compound & case & theory & remark & result \\
\hline
CH3CH(CH3)NCCH3 adsorbed on Al-terminated Ni2Al3(10-11) & - & rev-vdW-DF2 & - & shortest bond from adsorbate C to surface Al 2.01 Å; shortest bond from adsorbate N to surface Al 1.96 Å; longest C-C bond length within the adsorbate 1.53 Å; longest C-N bond length within the adsorbate 1.52 Å \\
Al(C2H5)3Cl adsorbed on Al-terminated NiAl(100) & - & rev-vdW-DF2 & - & shortest bond from adsorbate C to surface Al 2.08 Å; shortest bond from adsorbate Cl to surface Al 2.44 Å; longest Al-C bond length within the adsorbate 2.26 Å; C-C bond length within the adsorbate 1.53 Å; Al-Cl bond length within the adsorbate 2.32 Å \\
cyclo[CCHCHCHCH]/η2-CuAl(001), Al/Cu termination, axes b < c < a & - & rev-vdW-DF2 & - & shortest bond from adsorbate C to surface Al 1.99 Å; longest C-C bond length within the adsorbate 1.45 Å; longest C-H bond length within the adsorbate 1.10 Å \\
CH3 adsorbed on Al-terminated θ-CuAl2(001) precovered with 3.8 (Cp) per nm² & A = 1.83 nm² & rev-vdW-DF2 & the surface itself rearranges; the search may have missed a lower arrangement of the layer & shortest bond from adsorbate C to surface Al 1.99 Å; longest C-H bond length within the adsorbate 1.10 Å \\